First-principles data

crystal & space group & case & theory & result \\
\hline
tetragonal Ga$_{3}$ZnLa & I-4m2, No. 119 & - & DFT-PBEsol & incompressibility 80 GPa \\
rhombohedral Cd$_{3}$S$_{2}$Te & R3m, No. 160 & - & DFT-r2SCAN & atomic volume 28.4 A^3/atom \\
monoclinic LuHTeSe & Pm, No. 6 & - & HSE06+D3 & ρ 5.998 g/cm³; average distance from each atom to its closest neighbor 2.223 Å; a-axis lattice constant 5.784 Å; length of lattice vector b 4.180 Å; lattice parameter c 8.763 Å; lattice angle β of the conventional cell 91.43 degrees \\
monoclinic MoAs$_{2}$ & C2/m, No. 12 & relaxed from C2 & DFT-PBEsol & E$_{form}$ -0.31 eV per atom \\
ZnPbSSe & P-6m2 & - & DFT (LDA) & computed band gap 0.00 eV \\
tetragonal Al$_{2}$TaW$_{5}$ & P-4m2, No. 115 & - & DFT-PBEsol & incompressibility 255 GPa \\
tetragonal PtCoSi$_{4}$ & P4/mmm, No. 123 & at 12 GPa & BEEF-vdW & atomic volume 13.5 A^3/atom \\
monoclinic In$_{5}$GaAs$_{2}$Bi$_{4}$ & C2, No. 5 & - & DFT-HSE06 & E$_{form}$ -0.13 eV per atom \\
rhombohedral Li$_{2}$NaAs & R3m, No. 160 & - & DFT-HSE06 & computed band gap 0.95 eV \\
tetragonal AlZn$_{2}$AgO$_{4}$ & I-42m, No. 121 & - & PBE0 & computed band gap 2.62 eV \\
cubic VTa & Pm-3m, No. 221 & superlattice, 1/1 stacking & DFT-PBEsol & intrinsic resistivity at 300 K 18.1 uOhm cm \\
rhombohedral In$_{4}$AsSb$_{3}$ & R3m, No. 160 & - & r2SCAN+SOC & DOS near E$_{F}$ (about ±0.2 eV) 0.024 states/eV per atom \\